r²SCAN+U gives TaMoO4 in I41md (remark: without LO-TO splitting) a highest-frequency Γ mode without LO–TO splitting of 836 1/cm. r2SCAN predicts that Cd2Ta2O7 in Fd-3m has a lattice vibrational free energy at 50 K of 58 meV per atom, a lattice vibrational free energy at 100 K of 55 meV per atom, a lattice vibrational free energy at 200 K of 42 meV per atom, a lattice vibrational free energy at 298 K of 20 meV per atom, a lattice vibrational free energy at 600 K of -84 meV per atom and a lattice vibrational free energy at 1000 K of -278 meV per atom. r²SCAN with spin–orbit coupling gives p-type transport in Sr2Zr3O8 in C2/m a thermopower at 600 K for a doping level of 1e+18 cm⁻³ of 786 uV/K, a thermopower at 600 K for a doping level of 1e+19 cm⁻³ of 587 uV/K, a thermopower at 600 K for a doping level of 1e+20 cm⁻³ of 390 uV/K and a thermopower at 600 K for a doping level of 1e+21 cm⁻³ of 201 uV/K. r2SCAN gives Yb3P6O6N8 in P-3 a mean Yb on-site force constant of 60 N/m, a mean P on-site force constant of 859 N/m, a mean O on-site force constant of 317 N/m and a mean N on-site force constant of 481 N/m.